DFT results

compound & method & remark & result \\
\hline
TiAlN2(001) (P4/mmm) [rock salt (100)]/YCuO2(11-22) (P63/mmc), fit 3 & r2SCAN+rVV10 & - & shortest distance across 1.81 Å; interface dipole 1.17 eV \\
F-43m CdS(111)A on P-3m1 MgI2(0001) & r2SCAN+rVV10 & - & work of separation 0.282 J/m²; shortest distance across 3.34 Å; interface dipole 0.564 eV \\
P-4m2 AlInAs2(100) [zincblende (110)] on I4/mmm Na4OI2(001) & r2SCAN+rVV10 & - & work of separation 0.190 J/m²; shortest distance across 3.34 Å; interface dipole 0.420 eV \\
PdTe2(0001) (P-3m1)/Ti5Se4(100) (I4/m), fit 3 & r2SCAN+rVV10 & - & work of separation 0.642 J/m²; shortest distance across 2.71 Å; contact potential 1.40 eV \\
NiO(100) (Fm-3m)/Mg2NF(001) (I41/amd) heterostructure & r2SCAN+rVV10 with HSE06 band edges & - & valence offset (film less substrate) -0.456 eV; conduction offset (film less substrate) 0.500 eV \\
I4/mmm Bi2O2Te(103) on F-43m VFeSb(110) & r2SCAN+rVV10 & - & work of separation 1.87 J/m²; shortest distance across 1.78 Å; interface dipole 0.323 eV \\
Cu(100) (Fm-3m)/SrAs(10-10) (P-62m) & r2SCAN+rVV10 & - & shortest distance across 2.46 Å; interface dipole 1.85 eV \\
BeO2H2(001) (P212121)/CaO2(001) (I4/mmm) & r2SCAN+rVV10 & - & work of separation 0.662 J/m²; shortest distance across 1.71 Å; interface dipole 1.17 eV \\
TaNi2(112) (I4/mmm)/Ta2Ni(211) (I4/mcm) & r2SCAN+rVV10 & - & work of separation 5.25 J/m²; shortest distance across 2.32 Å; contact potential -0.00484 eV \\
BaH2(100) (Pnma)/BaTiO3(100) (P4mm) heterostructure & r2SCAN+rVV10 with HSE06 band edges & - & valence offset (film less substrate) 1.54 eV; conduction offset (film less substrate) 2.14 eV \\
GeS2(001) (P21/c)/Si(111) (Fd-3m) & r2SCAN+rVV10 & - & shortest distance across 2.11 Å \\
BeSn on amorphous HfO2 & r2SCAN with HSE06 band edges & a learned potential made the glass; doubtful & hole barrier 4.20 eV \\